Calculated properties

Within GGA-PBEsol, K₂SI₃Br₃ (space group #42) (+1.6% biaxial strain in the (001) plane) is found to have a strain energy per atom of 0.784 meV per atom and a mean biaxial stress (tension positive) of 0.230 GPa.
Nb₂GeO₆ (space group #15) was studied in MACE-MPA-0 (machine-learned potential), where its bulk modulus equals 93 GPa.